monoclinic SnSi2O6 (C2/c, No. 15) was studied in HSE06, where its calculated Eg (direct) equals 5.40 eV.